DFT results

When Ru substituting for Ir in IrNi7 in Fm-3m (1 in 4) is calculated with r2SCAN meta-GGA, the density of states within about 0.4 eV of the Fermi level is 1.174 states/eV per atom, the spin polarisation near the Fermi level is -62.61 % and the largest spin moment on one atom is 1.346 μB. We ran HSE06 hybrid DFT on Nb_Sc (11-fold site) in Sc5Ga2Si in Fmmm (1 in 20) and found that its density of states within about 0.4 eV of the Fermi level is 0.643 states/eV per atom. When neutral Pd_Sn in Pd8InSn2 in Immm (33-atom cell) is calculated with r2SCAN meta-GGA, the density of states within about 0.4 eV of the Fermi level is 0.422 states/eV per atom. When Ge_Bi (8-fold site) in RuBi2O6 in C2/m (1 in 8) is calculated with BEEF-vdW, the density of states within about 0.4 eV of the Fermi level is 0.345 states/eV per atom. When Nb2WCo9 in P4/mmm is calculated with DFT (PBEsol), the density of states within about 0.4 eV of the Fermi level is 0.960 states/eV per atom. When Ti_V in VAgGa in P4/nmm (1 in 8) is calculated with DFT-LDA, the density of states within about 0.4 eV of the Fermi level is 0.541 states/eV per atom. When MnCo2Ge in Fm-3m is calculated with optB86b-vdW, the density of states within about 0.4 eV of the Fermi level is 0.409 states/eV per atom, the spin polarisation near the Fermi level is 60.40 % and the largest spin moment on one atom is 2.985 μB. Experimentally, MnCo2Ge (Fm-3m) has an ordered moment of 3.61 μB (for Mn, spin moment, neutron scattering). We ran HSE06 hybrid DFT on Ge_P (6-fold site) in SrHfP2 in R3m (1 in 14) and found that its density of states within about 0.4 eV of the Fermi level is 0.173 states/eV per atom. We ran r²SCAN+D3(BJ)-ATM on PdAuIn4 in P4/mmm and found that its density of states within about 0.4 eV of the Fermi level is 0.347 states/eV per atom. We ran optB86b-vdW on neutral Cu_Pd (site 2 of 7) in Pd14CuBi in Amm2 (32-atom cell) and found that its density of states within about 0.4 eV of the Fermi level is 1.289 states/eV per atom. We ran rVV10 on neutral H_i in Hf3S4Te2 in P-3m1 (36-atom cell) and found that its density of states within about 0.4 eV of the Fermi level is 0.275 states/eV per atom. When Ag_Pt in L12 CrPt3 (1 in 24) is calculated with r2SCAN meta-GGA, the density of states within about 0.4 eV of the Fermi level is 1.076 states/eV per atom, the spin polarisation near the Fermi level is 49.80 %, the net spin moment of the cell is 23.46 μB and the largest spin moment on one atom is 3.194 μB. When neutral C_i in BaPdCuSb2 in P4/nmm (30-atom cell) is calculated with HSEsol, the density of states within about 0.4 eV of the Fermi level is 0.337 states/eV per atom. We ran r2SCAN meta-GGA on PtPdAuBi in F-43m (remark: doubtful) and found that its density of states within about 0.4 eV of the Fermi level is 0.362 states/eV per atom. We ran DFT (PBEsol) on Hf_Ca in Ca2Zn3InGa4 in C222 (1 in 6) and found that its density of states within about 0.4 eV of the Fermi level is 0.270 states/eV per atom. When Cr2Ti3NbN6 in P3m1 is calculated with r²SCAN+rVV10, the density of states within about 0.4 eV of the Fermi level is 0.338 states/eV per atom, the spin polarisation near the Fermi level is -5.72 % and the largest spin moment on one atom is 2.463 μB. When CuAl2-type Ta2Ni in I4/mcm is calculated with DFT (PBEsol), the density of states within about 0.4 eV of the Fermi level is 0.904 states/eV per atom, the shear modulus (Hill average) is 90.63 GPa, the Young's modulus (Hill average) is 240.8 GPa, the elastic constant C11 is 350.0 GPa, the elastic constant C12 is 204.1 GPa and the elastic constant C13 is 149.0 GPa. We ran r²SCAN+rVV10 on Mn_Mo (next to 8 Mo) in NbMo3 in Fm-3m (16.7% Mn) (remark: doubtful: the average over energy may be far from the value at the Fermi level itself, and can even change the other way) and found that its density of states within about 0.4 eV of the Fermi level is 0.602 states/eV per atom. We ran r²SCAN+SOC on Pb_Ge in Sr2Pt3Al4Ge in P-4m2 (1 in 4) and found that its density of states within about 0.4 eV of the Fermi level is 0.454 states/eV per atom. When neutral Va_Pd (site 3 of 4) in Zr3Pd4Sb4 in P1 (33-atom cell) is calculated with DFT (PBEsol), the density of states within about 0.4 eV of the Fermi level is 0.382 states/eV per atom. When delta′-NbN is calculated with DFT (PBEsol), the density of states within about 0.4 eV of the Fermi level is 0.213 states/eV per atom. When Cd_Sn in ScAgSn in P6_3mc (1 in 12) is calculated with DFT (PBEsol), the density of states within about 0.4 eV of the Fermi level is 0.380 states/eV per atom. When Pb substituting for Ga in Mg14InGa in P4/mmm (1 in 4) is calculated with optB88-vdW (remark: doubtful), the density of states within about 0.4 eV of the Fermi level is 0.366 states/eV per atom. We ran DFT (PBEsol) on FeB-type MnB and found that its density of states within about 0.4 eV of the Fermi level is 0.599 states/eV per atom, its spin polarisation near the Fermi level is 27.22 % and its largest spin moment on one atom is 1.836 μB.